* amorphous gallium zinc oxide with an atomic Ga:Zn ratio of 5:1, Ga atom (bonded to 4 O at 1.83 to 1.89 Å), quenched, defect-free, sample ID 2: DFT (r2SCAN) (remark: such values missed their lab check; a learned potential made the glass) quadrupole interaction constant C_Q of the ⁷¹Ga nucleus 12.3 MHz, ηQ 0.20
* amorphous indium gallium zinc oxide with an atomic ratio of In:Ga:Zn = 1:3:2, Ga atom (bonded to 4 O at 1.82 to 1.86 Å), quenched, defect-free, sample ID 1: DFT (r2SCAN) (remark: such values missed their lab check; a learned potential made the glass) quadrupole interaction constant C_Q of the ⁷¹Ga nucleus 11.2 MHz, ηQ 0.53
* low-density a-InGaZnO4 (ρ = 5.24 g/cm³), Ga atom (bonded to 4 O at 1.80 to 1.94 Å), quenched, defect-free, sample ID 2: DFT (r2SCAN) (remark: such values missed their lab check; a learned potential made the glass; the sign means little, as η is near 1) quadrupole interaction constant C_Q of the ⁷¹Ga nucleus 20.5 MHz, ηQ 0.99
* amorphous Ga2O3, Ga atom (bonded to 4 O; 3.66 Å from the defect) at an O vacancy holding two H (charge 0; as two H on metals; the missing O was bonded to 3 Ga; nearest metals Ga at 1.7 Å, Ga at 1.9 Å, Ga at 2.1 Å, Ga at 2.9 Å and Ga at 3.2 Å): DFT (r2SCAN) (remark: such values missed their lab check; a learned potential made the glass) quadrupole interaction constant C_Q of the ⁷¹Ga nucleus 2.4 MHz, ηQ 0.66
* amorphous indium gallium zinc oxide with an atomic ratio of In:Ga:Zn = 3:1:2, Ga atom (bonded to 4 O at 1.82 to 1.90 Å), quenched, defect-free, sample ID 3: LAK on r2SCAN geometries (remark: such values missed their lab check; a learned potential made the glass) quadrupole interaction constant C_Q of the ⁷¹Ga nucleus -9.2 MHz
* amorphous indium gallium zinc oxide with an atomic ratio of In:Ga:Zn = 1:4:1, Ga atom (neighbours O at 1.86, 1.87 and 1.88 Å; H at 1.62 Å; nearest metal Ga at 3.01 Å; 1.62 Å from the defect) at an O vacancy holding one H (charge -1; as H on metal; the missing O was bonded to 3 Ga; nearest metals Ga at 1.8 Å, Ga at 2.2 Å, Ga at 2.4 Å, Ga at 2.8 Å and Zn at 3.2 Å): DFT (r2SCAN) (remark: such values missed their lab check; a learned potential made the glass; it may ionize in a larger cell; metals trap two of the electrons, and in HSE06 such forms are almost never as stable as charge +1) quadrupole interaction constant C_Q of the ⁷¹Ga nucleus 17.8 MHz, ηQ 0.63
* amorphous indium gallium zinc oxide with an atomic ratio of In:Ga:Zn = 2:1:2, Ga atom (bonded to 4 O at 1.81 to 1.95 Å), quenched, defect-free, sample ID 4: DFT (r2SCAN) (remark: such values missed their lab check; a learned potential made the glass) quadrupole interaction constant C_Q of the ⁷¹Ga nucleus 21.4 MHz, ηQ 0.37
* amorphous indium gallium zinc oxide with an atomic ratio of In:Ga:Zn = 2:1:1, Ga atom (bonded to 4 O; 2.51 Å from the defect) at interstitial H (charge +1; as a hydroxyl; nearest metals Ga at 2.5 Å, In at 2.6 Å, In at 2.6 Å, Zn at 2.8 Å and In at 2.9 Å): HSE06 on r2SCAN geometries (remark: such values missed their lab check; a learned potential made the glass; the sign means little, as η is near 1) quadrupole interaction constant C_Q of the ⁷¹Ga nucleus -18.8 MHz